Relaxed structures from a DFT study of one N2 molecule on free-standing graphene with a divacancy

They can include metastable forms, forms that only their symmetry keeps from distorting, and reference structures, such as a clean host or a free molecule. Many lattices were held, and may come from another functional. Learned potentials proposed many of the starting structures, and made any amorphous part.

A sheet (70 C and 2 N atoms), relaxed in r2SCAN+rVV10:
72
Lattice="14.7365 0 0 -7.3683 12.7622 0 0 0 14" pbc="T T F"
C 1.766 0.019 5.368
C 4.29 0.303 5.37
C 6.745 0.35 5.379
C 9.191 0.388 5.384
C 11.634 0.453 5.385
C -0.874 1.545 5.383
C 1.687 1.477 5.376
C 4.232 1.713 5.375
C 6.7 1.774 5.38
C 9.136 1.804 5.385
C 11.535 1.848 5.386
C 0.428 2.204 5.381
C 2.95 2.323 5.377
C 5.462 2.467 5.379
C 7.914 2.505 5.383
C 10.343 2.537 5.386
C 12.793 2.46 5.385
C 0.529 3.722 5.382
C 2.996 3.788 5.379
C -1.89 3.872 5.385
C 5.473 3.891 5.38
C 7.924 3.933 5.382
C 10.374 3.948 5.384
C -0.641 4.526 5.384
C 1.775 4.493 5.381
C 4.235 4.572 5.379
C 6.703 4.638 5.381
C 11.627 4.609 5.384
C 9.156 4.655 5.382
C -3.077 6.022 5.382
C -0.603 5.968 5.383
C 1.834 5.958 5.382
C 4.288 6.032 5.38
C 6.735 6.077 5.38
C 9.182 6.072 5.38
C -1.821 6.694 5.381
C 0.625 6.69 5.382
C 3.072 6.734 5.381
C 10.437 6.745 5.379
C 5.526 6.808 5.379
C 7.963 6.799 5.378
C -1.796 8.111 5.378
C 0.657 8.129 5.382
C -4.267 8.158 5.373
C 3.125 8.195 5.382
C 8.001 8.24 5.375
C 5.585 8.273 5.379
C -3.014 8.819 5.372
C -0.564 8.834 5.38
C 1.887 8.876 5.383
C 9.25 8.895 5.369
C 4.364 8.978 5.381
C 6.831 9.045 5.376
C -2.982 10.23 5.367
C -5.432 10.307 5.36
C -0.554 10.261 5.378
C 1.898 10.3 5.383
C 4.41 10.443 5.382
C 6.933 10.563 5.375
C -4.175 10.918 5.358
C -1.776 10.963 5.373
C 0.66 10.992 5.382
C 3.128 11.054 5.384
C 8.234 11.223 5.367
C 5.673 11.29 5.381
C -4.274 12.313 5.362
C -1.831 12.378 5.373
C 0.615 12.416 5.382
C 3.07 12.463 5.385
C 5.594 12.746 5.383
N -4.66 11.108 8.585
N -5.564 11.73 8.642

A sheet (70 C and 2 N atoms), relaxed in r2SCAN+rVV10:
72
Lattice="14.7365 0 0 -7.3683 12.7622 0 0 0 14" pbc="T T F"
C 1.778 0.014 5.479
C 4.302 0.298 5.485
C 6.757 0.344 5.487
C 9.202 0.382 5.487
C 11.646 0.447 5.484
C -0.862 1.539 5.48
C 1.699 1.471 5.479
C 4.244 1.707 5.484
C 6.712 1.768 5.487
C 9.148 1.797 5.488
C 11.547 1.842 5.486
C 0.44 2.198 5.479
C 2.963 2.318 5.481
C 5.473 2.461 5.485
C 7.926 2.499 5.487
C 10.354 2.531 5.488
C 12.804 2.454 5.484
C 0.541 3.716 5.482
C 3.008 3.782 5.481
C -1.879 3.866 5.486
C 5.485 3.885 5.484
C 7.936 3.927 5.487
C 10.386 3.942 5.488
C -0.629 4.52 5.484
C 1.787 4.488 5.481
C 4.247 4.566 5.482
C 6.715 4.632 5.485
C 9.167 4.649 5.488
C 11.639 4.602 5.487
C -3.066 6.015 5.487
C -0.591 5.962 5.485
C 1.845 5.953 5.482
C 4.3 6.026 5.482
C 6.747 6.071 5.484
C 9.193 6.066 5.487
C -1.81 6.688 5.486
C 0.637 6.684 5.483
C 3.084 6.728 5.481
C 10.449 6.739 5.487
C 5.538 6.802 5.482
C 7.974 6.792 5.485
C -1.784 8.105 5.487
C 0.668 8.123 5.484
C -4.255 8.152 5.487
C 3.136 8.188 5.482
C 8.012 8.234 5.484
C 5.597 8.267 5.481
C -3.002 8.812 5.487
C -0.552 8.828 5.486
C 1.899 8.87 5.483
C 9.262 8.888 5.485
C 4.376 8.972 5.481
C 6.843 9.038 5.481
C -2.971 10.224 5.487
C -5.421 10.301 5.483
C -0.542 10.255 5.487
C 1.91 10.294 5.484
C 4.421 10.437 5.482
C 6.944 10.556 5.479
C -4.163 10.912 5.486
C -1.764 10.957 5.487
C 0.672 10.986 5.486
C 3.139 11.047 5.484
C 8.245 11.216 5.479
C 5.685 11.283 5.479
C -4.262 12.307 5.483
C -1.819 12.372 5.487
C 0.626 12.41 5.487
C 3.082 12.457 5.485
C 5.605 12.74 5.48
N 14.295 0.238 8.521
N -6.849 12.467 8.503

A sheet (70 C and 2 N atoms), relaxed in r2SCAN+rVV10:
72
Lattice="14.7365 0 0 -7.3683 12.7622 0 0 0 14" pbc="T T F"
C 1.832 0.357 7.004
C 4.289 0.359 7.006
C 6.754 0.354 7.007
C 9.216 0.354 7.004
C 11.682 0.353 6.998
N 14.108 0.363 6.988
C -0.606 1.765 6.997
C 1.841 1.756 7.002
C 4.298 1.771 7.005
C 6.757 1.772 7.006
C 9.214 1.768 7.002
C 11.667 1.772 6.997
C 0.601 2.472 7.003
C 3.067 2.468 7.004
C 5.529 2.483 7.006
C 7.986 2.478 7.004
C 10.447 2.477 7
C 12.903 2.469 6.998
C -1.833 3.894 7.002
C 0.605 3.89 7.006
C 3.069 3.894 7.006
C 5.529 3.896 7.006
C 7.985 3.898 7.004
C 10.444 3.899 7.002
C -0.614 4.607 7.006
C 1.838 4.604 7.008
C 4.294 4.604 7.007
C 6.758 4.606 7.006
C 9.215 4.607 7.004
C 11.67 4.604 7.003
C -3.07 6.026 7.007
C -0.613 6.029 7.009
C 1.84 6.021 7.01
C 4.297 6.027 7.009
C 6.759 6.026 7.006
C 9.212 6.025 7.005
C -1.843 6.737 7.009
C 0.61 6.736 7.011
C 3.072 6.735 7.01
C 5.529 6.741 7.007
C 7.982 6.733 7.006
C 10.439 6.736 7.007
C -4.3 8.158 7.008
C -1.846 8.155 7.011
C 0.611 8.155 7.012
C 3.075 8.158 7.01
C 5.531 8.158 7.006
C 7.983 8.155 7.005
C -3.075 8.863 7.01
C -0.616 8.864 7.012
C 1.84 8.866 7.011
C 4.3 8.868 7.008
C 6.764 8.872 7.004
C 9.202 8.868 7.006
C -5.534 10.293 7.006
C -3.078 10.286 7.01
C -0.617 10.283 7.011
C 1.84 10.279 7.009
C 4.302 10.294 7.006
C 6.769 10.29 7.002
C -4.298 10.99 7.008
C -1.845 10.994 7.01
C 0.612 10.99 7.009
C 3.071 10.991 7.006
C 5.528 11.006 7.003
C 7.975 10.997 7.004
N -6.739 12.399 7.012
C -4.313 12.409 7.006
C -1.847 12.408 7.008
C 0.615 12.408 7.007
C 3.08 12.403 7.002
C 5.537 12.405 6.997

A sheet (70 C and 2 N atoms), relaxed in r2SCAN+rVV10:
72
Lattice="14.7365 0 0 -7.3683 12.7622 0 0 0 14" pbc="T T F"
N 14.353 0.309 5.481
N -6.802 12.519 5.513
C 1.782 0.018 8.519
C 4.306 0.301 8.512
C 6.761 0.348 8.507
C 9.206 0.386 8.506
C 11.65 0.451 8.509
C -0.858 1.542 8.515
C 1.702 1.475 8.518
C 4.248 1.711 8.513
C 6.716 1.772 8.508
C 9.152 1.801 8.505
C 11.551 1.846 8.507
C 0.444 2.202 8.516
C 2.966 2.321 8.515
C 5.477 2.464 8.511
C 7.93 2.503 8.507
C 10.358 2.534 8.505
C 12.808 2.457 8.509
C 0.545 3.719 8.513
C 3.012 3.786 8.515
C -1.875 3.869 8.508
C 5.489 3.889 8.512
C 7.94 3.93 8.508
C 10.39 3.946 8.505
C -0.625 4.524 8.51
C 1.79 4.491 8.514
C 4.251 4.57 8.514
C 6.719 4.635 8.51
C 11.643 4.606 8.506
C 9.171 4.653 8.506
C -3.062 6.019 8.506
C -0.587 5.965 8.509
C 1.849 5.956 8.513
C 4.303 6.03 8.514
C 6.75 6.074 8.511
C 9.197 6.07 8.508
C -1.806 6.692 8.507
C 0.641 6.687 8.511
C 3.088 6.732 8.513
C 10.453 6.743 8.507
C 5.542 6.806 8.513
C 7.978 6.796 8.51
C -1.78 8.109 8.507
C 0.672 8.126 8.509
C -4.252 8.156 8.508
C 3.14 8.192 8.513
C 8.016 8.238 8.512
C 5.601 8.271 8.514
C -2.999 8.816 8.507
C -0.549 8.831 8.508
C 1.903 8.873 8.51
C 9.266 8.892 8.511
C 4.379 8.976 8.514
C 6.846 9.042 8.514
C -2.967 10.228 8.508
C -5.417 10.305 8.513
C -0.539 10.259 8.507
C 1.914 10.298 8.509
C 4.425 10.441 8.513
C 6.948 10.56 8.517
C -4.16 10.916 8.511
C -1.761 10.961 8.508
C 0.675 10.99 8.507
C 3.143 11.051 8.51
C 8.249 11.219 8.518
C 5.689 11.287 8.515
C -4.259 12.311 8.514
C -1.815 12.376 8.509
C 0.63 12.414 8.507
C 3.085 12.461 8.508
C 5.609 12.744 8.514
